First-principles data

LaCu2InSn (space group P4/nmm) by DFT (r2SCAN) -> occupation n_5p per Sn atom 3.2, centre of gravity of the occupied Sn 5p states with respect to the Fermi energy -2.59 eV